{"formula": "CaMg2S3", "sg": "Immm", "xc": "PBEsol", "mean atomic volume [A^3/atom]": 19.1}
{"formula": "TiPt₂Se₆", "sg": "No. 164", "case": "at p = 8 GPa", "xc": "GFN1-xTB (tight binding)", "mean atomic volume [A^3/atom]": 17.2}